{"formula": "InB3N4", "sg": "P-43m, No. 215", "xc": "GGA-PBEsol", "bulk modulus K [GPa]": 278}
{"formula": "Al4SeS5", "sg": "P1", "xc": "PET-OMAD-S+D3(BJ) (machine-learned potential)", "bulk modulus K [GPa]": 40}
{"formula": "HfZr3Zn2In2", "sg": "I4mm", "xc": "GGA-PBEsol", "bulk modulus K [GPa]": 109}
{"formula": "V2PtSi2", "sg": "P4/mbm, No. 127", "xc": "MACE-MPA-0 (machine-learned potential)", "bulk modulus K [GPa]": 166}
{"formula": "Sn2Pd2Se5S", "sg": "Cm, No. 8", "xc": "rVV10", "bulk modulus K [GPa]": 30}
{"formula": "ZrSn2Se6", "sg": "R-3", "xc": "r²SCAN+D3(BJ)", "bulk modulus K [GPa]": 30}
{"formula": "ScAl2CrN", "sg": "P4/mmm, No. 123", "xc": "PET-OMat-S (machine-learned potential)", "bulk modulus K [GPa]": 104}
{"formula": "LiPd2Cu9", "sg": "P-3m1", "xc": "PET-OMat-S (machine-learned potential)", "bulk modulus K [GPa]": 128}